We ran r2SCAN+rVV10 on La5Si2P2 in Cmce and found that its log moment slope with log volume is 8.16 and its hydrostatic bulk modulus is 69.1 GPa.
When K2Se2S in #36 is calculated with r2SCAN+rVV10, the electrons per atom (filled shells, K 3p) is 6.0, the band centre from the valence band top (filled shells, K 3p) is -13.58 eV, the electrons per atom (filled shells, Se 4p) is 4.7, the band centre from the valence band top (filled shells, Se 4p) is -1.91 eV, the electrons per atom (filled shells, S 3p) is 4.3 and the band centre from the valence band top (filled shells, S 3p) is -3.62 eV.
When CaAs in P63/mmc is calculated with r2SCAN+rVV10, the width of hyperbolic range is 1.64 eV and the mean interband ε2 from 800 to 2500 nm is 0.03.
We ran r2SCAN meta-GGA on Y3Ru2Ge in #123 and found that its mean Bader basin volume (Y) is 14.9 Å³, its mean Bader basin volume (Ru) is 26.0 Å³ and its mean Bader basin volume (Ge) is 26.6 Å³.